## MFM capacitor at 0 V (ferroelectric: tetragonal P4mm PbZr0.5Ti0.5O3 (001), both electrodes: Al (001)), 16 cation planes thick, ending in (Zr,Ti)O2 below and PbO above, ordered alloy, fcc Al strained to fit the film, abrupt single-domain model, polarized toward the top interface, at the interface that the polarization points away from
r2SCAN+rVV10 results
remark: not checked against measurements; an electrode reconstructed
number of contacts per unit area between film Ti and electrode Al atoms: 12.6 per nm²
minimum d(Ti–Al) across the interface (film Ti, electrode Al): 3.00 Å
⟨d⟩ of Ti(film)–Al(electrode) contacts: 3.06 Å